Crystal; Space group; Case; Method; Result
tetragonal Ba2FeO2F2; I4/mmm; cell parameters taken from Sr2FeO2F2; r2SCAN-L; net magnetic moment μ 0.51 μB/atom
tetragonal Ta8NiSi3; P422; -; PBEsol; average volume per atom 15.7 Å3/atom